Computed values

Ba4IrO16Sn11 (01-1) surface [P1] by r2SCAN -> γ_surf 0.40 J/m^2
Al8NiSc2 [P4/mmm], boron interstitial by r2SCAN -> Eb of one added B atom -1.36 eV, volume occupied by a single inserted B atom 12.3 Å3, net cell magnetic moment change ΔM for one added B atom 0.00 μB